Calculated properties

monoclinic aluminum tantalum oxide (AlTaO₄) (No. 12), -0.75% strain applied along the [010] axis
functional: r2SCAN
d_max from Ta to its first coordination shell: 2.280 Å
mean transverse normal strain: 0.196 %